DFT results

Crystal  Symmetry  Theory  net spin moment [μB per atom]
tetragonal NiTl₂SiS₄  I4/mcm, #140  r2SCAN+rVV10  0.00
cubic BiKCs₂  F4̄3m, #216  r2SCAN  0.00